According to r2SCAN meta-GGA, Ag2HgSnSe2Te2 in Fmm2, no. 42 (remark: without LO-TO splitting) has a highest Γ-point phonon frequency of 205 1/cm.
At the EAM (force field) level, CoNiFe in Imm2, no. 44 (remark: without LO-TO splitting) shows a highest Γ-point phonon frequency of 265 1/cm.